First-principles data

* Si(111), with one H on each top Si atom, then modified (H replaced by Br: 5.2 per nm²), recoil ejection of SiBr from the surface, kick along the outward normal to the group SiBr as a whole, which has 3 Si-Si bonds to the surface and whose Si lies 2.23 Å below the highest atom, 1.15 nm² cell at 0 K, one trajectory after a recoil of 16.42 eV: r2SCAN molecular dynamics force pulling the SiBr back (at 82.49 fs) 1.61 eV/Å, force pulling the SiBr back (at 95.69 fs) 1.02 eV/Å